hexagonal La₂Ni₂I in P-6m2 / r²SCAN / formation energy: -0.78 eV/atom